{"compound": "Zn3H2Cl4", "space_group": "Fdd2", "method": "hybrid DFT (HSE06)", "atomic volume [A^3/atom]": 23.8}
{"compound": "Br1 N1 O3", "space_group": "P212121, orthorhombic", "method": "rev-vdW-DF2", "atomic volume [A^3/atom]": 16.1}
{"compound": "Dy7 F9 S6", "space_group": "C2/m, monoclinic", "system": "spin polarisation off", "method": "r2SCAN+rVV10", "atomic volume [A^3/atom]": 14.9}
{"compound": "ZnFeGaO4", "space_group": "Imma", "method": "r2SCAN+U", "atomic volume [A^3/atom]": 10.6}